Compound  Case  Functional  Remark  Result
gaseous RhClBr2  name: dibromochlororhodium  ωB97M-V//ωB97X-D3(BJ)  not checked against measurements; a ground state's spin is unsure; the ion may have a lower form  adiabatic ionization energy (AIE) 9.87 eV
gaseous Pd(acac)  name: (acetylacetonato)palladium  ωB97M-V//ωB97X-D3(BJ)  not checked against measurements  adiabatic ionization energy (AIE) 7.66 eV; electron affinity (vertical) 0.42 eV; AEA 0.83 eV; vertical detachment energy of the anion 1.38 eV
gaseous AsH2(OiPr)  name: isopropoxyarsine  ωB97M-V//ωB97X-D3(BJ)  not checked against measurements; the ion is at best metastable  adiabatic ionization energy (AIE) 8.89 eV; AEA -0.32 eV; vertical detachment energy of the anion 1.04 eV
gaseous ZrBr  name: zirconium monobromide  ωB97M-V//ωB97X-D3(BJ)  not checked against measurements; a ground state's spin is unsure  adiabatic ionization energy (AIE) 6.49 eV; electron affinity (vertical) 1.12 eV; AEA 1.18 eV
gaseous Te(NH2)(NEtMe)  name: amido(ethylmethylamido)tellurium  B2GP-PLYP-D3(BJ)//ωB97X-D3(BJ)  not checked against measurements; the ion is at best metastable  adiabatic ionization energy (AIE) 7.08 eV
gaseous SiH2N  -  ωB97M-V//ωB97X-D3(BJ)  not checked against measurements  adiabatic ionization potential with rearrangement of the cation 7.07 eV
gaseous IrCl3  name: iridium trichloride  PBE0-D3(BJ)//ωB97X-D3(BJ)  not checked against measurements; a ground state's spin is unsure  adiabatic ionization energy (AIE) 9.38 eV; AEA 3.27 eV; vertical detachment energy of the anion 3.48 eV
gaseous Fe(CO)2  name: dicarbonyliron  PBE0-D3(BJ)//ωB97X-D3(BJ)  -  adiabatic ionization energy (AIE) 6.41 eV
gaseous SCl  name: sulfur monochloride  B2GP-PLYP-D3(BJ)//ωB97X-D3(BJ)  -  adiabatic ionization energy (AIE) 9.52 eV; AEA 2.41 eV
gaseous V(NH2)2  name: diamidovanadium  B2GP-PLYP-D3(BJ)//ωB97X-D3(BJ)  not checked against measurements  adiabatic ionization energy (AIE) 6.88 eV; electron affinity (vertical) 0.12 eV
gaseous AsMe(iPr)  name: isopropyl(methyl)arsenic  ωB97M-V//ωB97X-D3(BJ)  not checked against measurements  adiabatic ionization energy (AIE) 7.32 eV
gaseous MnCl(CO)5  name: pentacarbonylchloromanganese  r²SCAN-D4//ωB97X-D3(BJ)  not checked against measurements; the double hybrid and the other functionals disagree; a ground state's spin is unsure  adiabatic ionization energy (AIE) 8.82 eV